Computed values

Q: What does r2SCAN+rVV10 give for restructured clean m-HfO₂(001) after adsorption of 17.1 HF molecules per nm² (cell area 1.05 nm²) (remark: a rebuilt layer, which a real surface needn't reach; from a provisional projection)?
A: The average F-Hf ICOHP for added F bonded to 2 Hf (at least one of them more than 0.6 Å above the F) is -3.77 eV and the mean ICOBI per F–Hf bond for added F coordinated to 2 Hf and lying more than 0.6 Å below at least one of them is 0.38.